Computed values

| formula | space group | functional | energy of mixing from AgGaS2 and AgGaSe2 in the I-42d structure [meV/atom] |
|---|---|---|---|
| AgGaSeS | I212121 | LDA | 4.061 |
| Ag2Ga2Se3S | C2 | PBEsol | 2.443 |